When FeCoAu$_{2}$ in P4/mmm, no. 123 (compare: mixture) is calculated with DFT (PBEsol), the V$_{PBEsol}$ is 14.16 Å3/atom, the E$_{f}$ (PBEsol) is 0.214 eV per atom and the maximum atomic moment m$_{max}$ at the PBEsol level is 2.99 μB.
When Y$_{2}$BeSi$_{2}$ in Pmm2, no. 25 is calculated with r2SCAN meta-GGA, the calculated energy gap is 0.0 eV.